Simulation summary

[scalar-relativistic r²SCAN] two-atom system of uncharged Al and Kr in free space, lowest electronic state found, positive if the Kr end is positive: dipole moment (3 Å apart) = 1.26 D, dipole moment (3.25 Å apart) = 0.82 D
[LAK on r²SCAN geometries] amorphous In-Zn oxide (In:Zn = 1:3), In atom (neighbours O at 2.09, 2.13, 2.16, 2.17 and 2.29 Å; nearest metal Zn at 3.00 Å; 2.59 Å from the defect) at an O vacancy (charge +1; the missing O was bonded to 1 In and 3 Zn; nearest metals Zn at 1.8 Å, Zn at 2.0 Å, Zn at 2.4 Å, In at 2.6 Å and Zn at 3.1 Å) (remark: not checked against measurements; a learned potential made the glass; it may ionize in a larger cell; the isotropic part lacks core polarization; this form is never the stable one in HSE06): isotropic ¹¹⁵In hyperfine coupling = 56.0 MHz, principal ¹¹⁵In hyperfine value (smallest in size) = 53.0 MHz, principal ¹¹⁵In hyperfine value (middle in size) = 53.0 MHz, principal ¹¹⁵In hyperfine value (largest in size) = 62.0 MHz
[r2SCAN] wurtzite aluminium nitride in P63mc, Al-on-N antisite, in its lowest form at each charge (remark: not checked against measurements): lowest principal value of the elastic dipole (positive if it expands the crystal) (charge +1, Fermi level at the valence band top) = 21.2 eV, middle principal value of the elastic dipole (positive if it expands the crystal) (charge +1, Fermi level at the valence band top) = 21.2 eV, highest principal value of the elastic dipole (positive if it expands the crystal) (charge +1, Fermi level at the valence band top) = 28.4 eV
[r²SCAN+rVV10] (111) surface of non-polar orthorhombic (Pbcn) Hf0.5Zr0.5O2, with water at a chemical potential of -1.5 eV from a free molecule's energy at 0 K, lowest termination found (remark: not checked against measurements): water coverage = 4.1 H2O per nm²
[dielectric-dependent range-separated hybrid r²SCAN] Zr vacancy in freestanding monolayer 1T-ZrS2 (remark: such values missed their lab check): transition level above valence band (+2/0) = 0.79 eV, transition level below conduction band (+2/0) = 2.07 eV, transition level relative to the vacuum level (+2/0) = -6.72 eV, transition level above valence band (0/-2) = 1.95 eV, transition level below conduction band (0/-2) = 0.91 eV, transition level relative to the vacuum level (0/-2) = -5.56 eV
[ωB97M-V without VV10//ωB97X-D3(BJ)] gaseous Bi(OH), name: hydroxobismuth: dipole moment = 2.06 D
[r²SCAN+rVV10] bare TiN(100) surface, reaction PhSH → SH* + C6H5* (PhSH = benzenethiol), 1.16 nm² cell (remark: not checked against measurements): reaction energy (from the separated reactants to the adsorbed products) = -1.65 eV
[r²SCAN on r²SCAN+rVV10 geometries] monoclinic HfO2(001) hydroxylated to 7.6 bridged OH groups/nm², adsorbed product of the step O-H* + SiMe3(NMe2) → O-SiMe3* + HNMe2, coverage 0.95 per nm² (remark: the product may have lower forms): shift of the vacuum level by the adsorbate (relative to the adsorbate-free surface) = -0.17 eV
[RPBE] hexagonal trisilicon tetranitride in P63/m, β-Si3N4-type structure, in tension along [0001], other stresses relaxed: true tensile stress (at 15% tensile strain) = 45.1 GPa, true tensile stress (at 17.5% tensile strain) = 48.1 GPa, true tensile stress (at 20% tensile strain) = 50.0 GPa, true tensile stress (at 22.5% tensile strain) = 50.7 GPa, true tensile stress (at 25% tensile strain) = 50.4 GPa
[RPBE ΔSCF on r²SCAN+rVV10 geometries] bare (010) surface of NiSi (space group Pnma, b < a and b < c), O atom (bonded to C; O-C 1.14 Å; one of 2 alike) of intact adsorbed Co(CO)3(NO), coverage 0.89 per nm² (remark: not checked against measurements; the thin slab distorts; the surface is metastable, as it has a lower form; partly dissociated, with a bond stretched by over 18%; a bond of the surface opens): core-level O 1s binding-energy shift (relative to O bonded to C in gaseous Co(CO)3(NO), after adding the adsorbate-free surface's work function) = -2.66 eV
[r²SCAN+rVV10] bare Ru(0001), band of the skeletal bend at B bonded to two F and Ru (mixed with the skeletal bend at Ru bonded to B and 9 Ru; the lower in wavenumber of 2 such; one mode per cell) at the reacting site before the step F* + BF2* → BF3 (earlier: BF3 dissociates at its bond to F), 1.0 nm² cell (remark: not checked against measurements): infrared intensity (per cell, field normal to the surface) = 0.0 km/mol
[ωB97M-V//ωB97X-D3(BJ)] unimolecular decomposition SiHFBrI⁻ → H⁻ + SiFBrI in vacuum (remark: not checked against measurements): dissociation energy at 0 K = 3.98 eV